Simulation summary

Calculations on CdBeS₂ in Pna2₁, No. 33 with r2SCAN (remark: without LO-TO splitting) yield an ω_max(Γ) of 556 1/cm.

With HSEsol, we obtain for ordered In₀.₇₅Al₀.₂₅P in I4̄2m, No. 121 (remark: without LO-TO splitting) an ω_max(Γ) of 427 1/cm.

With r2SCANh, we obtain for BaTa2O6 in P-31m (remark: without LO-TO splitting) an ω_max(Γ) of 787 1/cm.

With r2SCANh, we obtain for Sr₆ScGa(BO₃)₆ in R3̄, No. 148 (remark: without LO-TO splitting) an ω_max(Γ) of 1341 1/cm.

With HSE06, we obtain for lutetium orthotantalate (LuTaO₄) in P2/c, No. 13 (remark: without LO-TO splitting) an ω_max(Γ) of 832 1/cm.

With r2SCAN+U, we obtain for Fe2WO6 in P42/mnm (remark: without LO-TO splitting) an ω_max(Γ) of 851 1/cm.

With r2SCANh, we obtain for RbScO₂ in P6₃/mmc, No. 194 (remark: without LO-TO splitting) an ω_max(Γ) of 613 1/cm.

Calculations on AlTa2O6 in Cmmm with r2SCANh (remark: without LO-TO splitting) yield an ω_max(Γ) of 873 1/cm.